Calculated properties

| formula | case | functional | magnetic moment within the SiCl's atomic spheres (at 120.21 fs) [μB] | magnetic moment within the SiCl's atomic spheres (at 153.44 fs) [μB] |
|---|---|---|---|---|
| Si(100)-(2×1), with one H on each dimer atom, then modified (H replaced by Cl: 6.8 per nm²) | recoil ejection of SiCl from the surface, kick along the outward normal to the group SiCl as a whole, which has 3 Si-Si bonds to the surface and whose Si lies 1.94 Å below the highest atom, 1.18 nm² cell at 0 K, one trajectory after a recoil of 9.526 eV | r2SCAN molecular dynamics | 0.16 | 0.24 |